Computed values

Crystal, Symmetry, Method, Alloy formation enthalpy from the P21/c parent compounds FeSbSe and FeSbS [meV atom⁻¹]
Fe4Sb4SeS3, No. 1, r2SCAN meta-GGA, 8.002